First-principles data

a single Mo adatom on Ta(110) with Pd in a quarter of its top layer | r2SCAN+rVV10 (remark: the added element's arrangement is assumed) | energy change on exchange with a surface atom: -1.364 eV
a single W adatom on W(110) with Sb in a quarter of its top layer | r2SCAN+rVV10 (remark: the adatom is metastable, as it's lower once it enters or rearranges the surface; the adatom is partly embedded, or the surface buckles under it; the added element's arrangement is assumed) | energy change on exchange with a surface atom: -3.792 eV
single Mn atom adsorbed on Cu(100) | r2SCAN+rVV10 | energy change on exchange with a surface atom: -0.019 eV
single Ru adatom on Mo(110) with 0.25 ML Bi substituted into the top layer | r2SCAN+rVV10 (remark: the adatom is metastable, as it's lower once it enters or rearranges the surface; the adatom is partly embedded, or the surface buckles under it; the added element's arrangement is assumed) | energy change on exchange with a surface atom: -1.912 eV
single Rh adatom on a (1×1) Cu bilayer on Rh(111) | PBEsol (remark: the added element's arrangement is assumed) | energy change on exchange with a surface atom: -1.093 eV
a single Mo adatom on Ru(0001) with Mg in a quarter of its top layer | PBEsol (remark: the added element's arrangement is assumed) | energy change on exchange with a surface atom: -1.163 eV